Crystal; Symmetry; Case; Functional; Remark; Result
β-Si3N4; -; N self-interstitial (N(i)), overall spin moment 1 μB when the defect charge is -2, 0 μB when it is -3, metastable arrangement when it is -3; DFT-r2SCAN; "one charge is never the lowest (negative U); one vibration describes it poorly; such values missed their lab check"; "Huang–Rhys factor on the q = -2 potential energy surface, starting from the q = -3 structure 33; effective phonon energy ħΩ in charge state -2, along the -2/-3 configuration coordinate 39 meV; Huang–Rhys factor on the q = -3 potential energy surface, starting from the q = -2 structure 32; effective phonon energy ħΩ in charge state -3, along the -2/-3 configuration coordinate 62 meV"
Si2N2O; Cmc21; interstitial H, net spin 0 μB at charge +1 and 1 μB at charge 0; DFT-HSE06; "a lower electronic state was found; one charge is never the lowest (negative U); one vibration describes it poorly; from an extrapolated curve; such values missed their lab check"; Huang–Rhys factor on the q = 0 potential energy surface, starting from the q = +1 structure 49
diamond cubic Si; -; vacancy–O complex (Va(Si)–O(i)), total magnetic moment 1 μB for q = +1 and 0 μB for q = 0; DFT-HSE06; "a lower electronic state was found; one vibration describes it poorly; from an extrapolated curve; such values missed their lab check"; Huang–Rhys factor on the q = +1 potential energy surface, starting from the q = 0 structure 40
quartz (SiO2); P3_221, no. 154; Nb on the Si site (NbSi), total magnetic moment 2 μB for q = -1 and 1 μB for q = -2; HISS; "one vibration describes it poorly; from an extrapolated curve; such values missed their lab check"; Huang–Rhys factor on the q = -2 potential energy surface, starting from the q = -1 structure 75
alpha-Al2O3; R-3c, no. 167; Se on the O site (SeO), net spin 1 μB at charge +3 and 0 μB at charge +2, in a metastable form at charge +3 and +2; DFT-HSE06; "one charge is never the lowest (negative U); one vibration describes it poorly; such values missed their lab check"; "Huang–Rhys factor on the q = +3 potential energy surface, starting from the q = +2 structure 67; effective phonon energy ħΩ in charge state +3, along the +3/+2 configuration coordinate 25 meV; Huang–Rhys factor on the q = +2 potential energy surface, starting from the q = +3 structure 75; effective phonon energy ħΩ in charge state +2, along the +3/+2 configuration coordinate 26 meV; spectral width of the emission at T = 0 K (e⁻ capture, initial q = +3) 0.58 eV"
monoclinic HfO2; -; Mg on the Hf site (MgHf), total magnetic moment 0 μB for q = 0 and 1 μB for q = -1; DD-r2SCAN; "one charge is never the lowest (negative U); one vibration describes it poorly; from an extrapolated curve; such values missed their lab check"; Huang–Rhys factor on the q = 0 potential energy surface, starting from the q = -1 structure 34
monoclinic ZrO2; P2_1/c, no. 14; Rh on the Zr site (RhZr), overall spin moment 1 μB when the defect charge is -4, 0 μB when it is -5, metastable arrangement when it is -4; DFT-HSE06; "one charge is never the lowest (negative U); it has rearranged away from the named sites; one vibration describes it poorly; such values missed their lab check"; "Huang–Rhys factor on the q = -4 potential energy surface, starting from the q = -5 structure 53; effective phonon energy ħΩ in charge state -4, along the -4/-5 configuration coordinate 15 meV; Huang–Rhys factor on the q = -5 potential energy surface, starting from the q = -4 structure 78; effective phonon energy ħΩ in charge state -5, along the -4/-5 configuration coordinate 20 meV"
4H-SiC; P6_3mc, no. 186; Ag interstitial defect (Ag(i)), total magnetic moment 0 μB for q = +1 and 1 μB for q = 0; DFT-r2SCAN; "one charge is never the lowest (negative U); one vibration describes it poorly; from an extrapolated curve; such values missed their lab check"; Huang–Rhys factor on the q = 0 potential energy surface, starting from the q = +1 structure 60